First-principles data

At the LDA level, a freestanding sheet of WNbS$_2$Se$_2$ (Cm) (2 layers) shows a work function Φ of 5.9 eV.

At the PBE level, the (11$\bar{2}$0) facet of Al$_4$CoRu (R$\bar{3}$m) (4.0 Å film) shows a work function Φ of 4.1 eV.

According to PBE, the (100) facet of RuWO$_4$ (Cmmm) (6.8 Å film) has a work function Φ of 5.6 eV.

According to LDA, a freestanding sheet of Ge$_4$H has a work function Φ of 4.4 eV.

According to RPBE, a sheet of ZrTi2Se6 has a work function Φ of 5.2 eV.

According to PBEsol, the (110) facet of alpha-WP$_2$ (11.6 Å film) has a work function Φ of 5.0 eV.

At the PBE level, the (100) facet of NiCoGeSi (P2$_1$) (4.6 Å film) shows a work function Φ of 4.7 eV.

According to PBE, the (001) facet of TiN (10.6 Å film) has a work function Φ of 2.9 eV. Measurements on TiN (Fm-3m) find a work function of 4.6 eV.

At the PBEsol level, a (110) thin film of ZnCdPt$_2$ (about 8 Å thick, with In for the outermost Cd) shows a work function Φ of 4.7 eV.

At the PBE level, the (110) facet of rock-salt SnSb (Fm$\bar{3}$m) (8.6 Å film) shows a work function Φ of 4.7 eV.

At the PBEsol level, the (10$\bar{1}$0) facet of Ta$_2$HfC$_3$ (P$\bar{3}$m1) (11.0 Å film) shows a work function Φ of 4.5 eV.

According to PBEsol, the (001) surface of epsilon-Ti2N (P42/mnm) (4.6 Å film) has a work function Φ of 3.0 eV.